Simulation summary

tetragonal SrLa2S2F4 (space group I4/mmm) / r2SCAN / atomic volume: 18 A^3/atom
monoclinic SrBiCuS3 (space group P21/m) / r2SCAN / εs: 30